DFT results

* amorphous SiO2 slab bearing 4.1 OH per square nanometer of surface, band of the bend of OH bonded to Si (mixed with the motion of the slab's own bonds; Si-O stretch of OH bonded to Si; the 2nd highest in wavenumber of 3 such; one mode per cell) at the reacting site before the step O-H* + SiMe2(NMe2)2 → O-SiMe(NMe2)2* + CH4, slab model with a cell area of 1.5 nm²: rev-vdW-DF2 (remark: such values missed their lab check in r2SCAN+rVV10; one small patch, and a learned potential made the glass; less sure, as it couples to atoms that were held) harmonic frequency ω 851 cm-1